Calculated properties

- tetragonal Pb6CdS7 (I4/mmm): GGA-PBEsol conduction-band effective mass 0.26 m_0